Compound	Method	Shortest O-Mo distance (adsorbate O, surface Mo) [Å]	Shortest C-Mo distance (adsorbate C, surface Mo) [Å]	O-C bond length of the adsorbed species [Å]	max. C-C bond length (adsorbate) [Å]
cyclo[CH(O)CHCHCHCHCH] adsorbed on Mo(110)	rev-vdW-DF2	2.11	2.21	1.49	1.52